{"formula": "Pd2BiSn", "sg": "P-6m2", "xc": "vdW-DF-cx", "ΔH_f [eV per atom]": -0.41}